Simulation summary

[HSE06 ΔSCF on r²SCAN+rVV10 geometries] a-HfO2 with F coverage of 6.7 nm⁻², surface Hf atom (bonded to 3 O and 3 F, and to Cl of the adsorbate; 2.7 Å below the adsorbate-free surface's top heavy atom) beside intact adsorbed AlCl3, coverage 0.84 per nm² (remark: its lab check passed, but had no case like this; one small patch, and a learned potential made the glass; the surface is metastable, as it has a lower form; less sure for a transition metal in a compound): Hf 4f7/2 core-level shift with respect to the substrate line = 0.82 eV